First-principles data

| crystal | symmetry | method | crystal density [g/cm3] | E_compound − E_competing phases [meV per atom] | cohesion energy [eV/atom] |
|---|---|---|---|---|---|
| CuZr₂N₃ | P2/c, no. 13 | DFT (r2SCAN) | 6.15 | 104 | 6.24 |